First-principles data

formula & symmetry & system & method & calculated band gap [eV] \\
\hline
Hf4ZnAlN2 & P-6m2 & (11-20) surface, 6.4 Å film & HSE06 & 0.00 \\